First-principles data

Calculations on Cr2Na2AsSe6 [C2/m] with r2SCAN shifted to the HSE06 gap yield a n(0) of 3.12, an ε_inf of 9.72, a RI at 589 nm of 3.57, a long-wavelength birefringence of 0.587, a birefringence value (Δn) at λ = 589 nm of 0.912 and a direct absorption edge (α = 1 μm⁻¹) of 1.03 eV.
Calculations on CrMnAc2O6 [Cmmm] with r2SCAN+U yield a n(Ac 5f) per atom summed over filled states of 0.4, an occupied Ac 5f band centre relative to EF of -3.99 eV, a n(O 2p) per atom summed over filled states of 4.9 and an occupied O 2p band centre relative to EF of -4.01 eV.
Calculations on CuIr3La2Ge4 [P-4m2] with r2SCAN yield an absorption cross section per unit volume of a small sphere in water from 400 to 700 nm of 21 μm²/μm³ and an absorption cross section per unit volume of a small sphere in water from 700 to 1350 nm of 5.7 μm²/μm³.
With r2SCAN+U, we obtain for CoTeO4 [P2_1/c] a V/N of 11 Å^3/atom.
With r2SCAN+rVV10, we obtain for C15H12O5 [P-1] a V/N of 9 Å^3/atom.
With r2SCAN, we obtain for Mn2Os(CN)6 [P-31m] a spin-orbit-corrected cohesive energy E_coh of 5.95 eV per atom.
With r2SCAN+rVV10, we obtain for MoNb4S10 [R3m] a bulk modulus K of 53 GPa.
With r2SCAN, we obtain for VPaScO6 [C2] a magnitude of the V spin magnetic moment with spin-orbit coupling of 0.75 Bohr magnetons and a net spin magnetisation including spin-orbit coupling of 1.00 μB per formula unit.